Simulation summary

LDA gives CsH$_{2}$KPd (I4mm) (remark: without LO-TO splitting) a highest-frequency Γ mode without LO–TO splitting of 1783 1/cm.
MACE-MPA-0 (machine-learned potential) predicts that AsCa$_{2}$Cu$_{2}$P (P$\bar{6}$m2) (uniaxial [1$\bar{1}$00] strain of -1.6%) (remark: without LO-TO splitting) has a highest-frequency Γ mode without LO–TO splitting of 263 1/cm.
r2SCAN predicts that Al$_{4}$AsP$_{2}$Sb (R3m) (remark: without LO-TO splitting) has a highest-frequency Γ mode without LO–TO splitting of 453 1/cm.
rVV10 predicts that phosphorus trifluoride (Ama2) (under 2 GPa) (remark: without LO-TO splitting) has a highest-frequency Γ mode without LO–TO splitting of 776 1/cm.
HSE03 gives L10 NiFe (P4/mmm) (+1.5% biaxial strain in the (110) plane) (remark: without LO-TO splitting) a highest-frequency Γ mode without LO–TO splitting of 243 1/cm.
r2SCAN gives Ag$_{2}$MgSnTe$_{4}$ (I$\bar{4}$2m) (remark: without LO-TO splitting) a highest-frequency Γ mode without LO–TO splitting of 248 1/cm.
r2SCAN gives Al$_{2}$MoZn (I$\bar{4}$m2) (remark: without LO-TO splitting) a highest-frequency Γ mode without LO–TO splitting of 367 1/cm.
PBEsol gives NbTaSi2C4 (P3m1) (-1.6% uniaxial strain along [11-20]) (remark: without LO-TO splitting) a highest-frequency Γ mode without LO–TO splitting of 729 1/cm.
PBEsol predicts that CoN$_{2}$Ti$_{4}$Zn (Amm2) (-2.4% equibiaxial strain in (010)) (remark: without LO-TO splitting) has a highest-frequency Γ mode without LO–TO splitting of 686 1/cm.
r2SCAN predicts that Cu$_{2}$MnSe$_{4}$Si (I$\bar{4}$2m) (+0.8% equibiaxial strain in (001)) (remark: without LO-TO splitting) has a highest-frequency Γ mode without LO–TO splitting of 396 1/cm.
r2SCAN gives AlTaW$_{4}$ (Cmmm) (remark: without LO-TO splitting) a highest-frequency Γ mode without LO–TO splitting of 310 1/cm.
r2SCAN gives La2Rh3Ge (R-3m) (-4.5% biaxial strain in the (0001) plane, other dimensions held) (remark: without LO-TO splitting) a highest-frequency Γ mode without LO–TO splitting of 299 1/cm.
r2SCAN gives AlB$_{4}$N$_{5}$ (I$\bar{4}$m2) (uniaxial [110] strain of -1%) (remark: without LO-TO splitting) a highest-frequency Γ mode without LO–TO splitting of 1219 1/cm.
LDA predicts that Ca6Mg2N (Fm-3m) (remark: without LO-TO splitting) has a highest-frequency Γ mode without LO–TO splitting of 339 1/cm.
PET-OMAD-S (machine-learned potential) gives Pd$_{2}$Sc$_{3}$Zn$_{3}$ (P$\bar{6}$2m) (remark: without LO-TO splitting) a highest-frequency Γ mode without LO–TO splitting of 274 1/cm.
PBEsol predicts that BiLuO$_{4}$ (P2/c) (remark: without LO-TO splitting) has a highest-frequency Γ mode without LO–TO splitting of 630 1/cm.
HSE06 gives RhRuZnZr (Pmmm) (remark: without LO-TO splitting) a highest-frequency Γ mode without LO–TO splitting of 232 1/cm.
rVV10 gives Cl$_{2}$FPbTl (P2$_{1}$/m) (remark: without LO-TO splitting) a highest-frequency Γ mode without LO–TO splitting of 342 1/cm.
PET-MAD-S 1.6 (machine-learned potential) gives SSe$_{2}$Sr$_{3}$ (P$\bar{3}$m1) (uniaxial [1$\bar{1}$00] strain of -0.5%) (remark: without LO-TO splitting) a highest-frequency Γ mode without LO–TO splitting of 245 1/cm.
PBEsol predicts that AuGa$_{6}$La (P4/mmm) (remark: without LO-TO splitting) has a highest-frequency Γ mode without LO–TO splitting of 256 1/cm.
PET-OMAD-S (machine-learned potential) gives HfN$_{2}$OTi (I4mm) (remark: without LO-TO splitting) a highest-frequency Γ mode without LO–TO splitting of 789 1/cm.
r2SCAN predicts that Al$_{2}$N$_{4}$SnZn (Pm) (remark: without LO-TO splitting) has a highest-frequency Γ mode without LO–TO splitting of 746 1/cm.
HSE06 gives Cl$_{3}$FRb$_{2}$V (Immm) (uniaxial [001] strain of +2.4%) (remark: not the ground state; without LO-TO splitting) a highest-frequency Γ mode without LO–TO splitting of 349 1/cm.
HSE06 gives SrHg2Mg2 (I4/mmm) (remark: without LO-TO splitting) a highest-frequency Γ mode without LO–TO splitting of 231 1/cm.